Simulation summary

At the DFT (PBEsol) level, P substituting for O (site 1 of 3) in a sheet of SnI2O6F2 (1 in 18) (remark: doubtful) shows a CBM depth below vacuum of 5.04 eV. According to r²SCAN+D3(BJ)-ATM, a neutral S-on-Cd antisite (site 5 of 6) in Cd8S7Se (space group Pmm2) (32-atom cell, from the pure elements) has a defect formation enthalpy ΔHf of 3.40 eV. According to r2SCAN meta-GGA, a film with its surfaces parallel to the (110) planes of intermetallic HfAu2Zn (about 9 Å thick, with manganese in place of the outermost hafnium) has a DOS within ~0.2 eV of EF of 0.379 states/eV per atom, a spin polarisation near the Fermi level of -14.01 % and a maximum atom-resolved spin moment of 4.502 Bohr magnetons. At the DFT (PBEsol) level, the (010) facet of intermetallic CoPt3Ni2 (space group Cmmm) (11.4-Å-thick slab) shows a work function of 5.37 eV.